Within PBEsol, rock-salt CdTe is found to have a ρ_calc of 7.371 g/cc, an average nearest-neighbor distance of 3.001 Å, a lattice parameter along the a axis of 6.003 Å and a shortest interatomic distance involving Cd of 3.001 Å. In experiments on CdTe (sphalerite, F-43m), the density is 5867 kg/m³. Within PBEsol, Ta3V (Fm-3m) is found to have a ρ_calc of 14.86 g/cc, an average nearest-neighbor distance of 2.783 Å, a lattice parameter along the a axis of 6.426 Å, a mean V–neighbor distance (8 nearest neighbors) of 2.783 Å and a mean Ta–neighbor distance (8 nearest neighbors) of 2.783 Å.